DFT results

We ran DFT (LDA) on Ge substituting for Ga in YCu3Ga2 [P63/mmc] (1 in 12) (remark: doubtful: it includes the strain energy of another functional's geometry) and found that its ΔE_sub is -0.20 eV.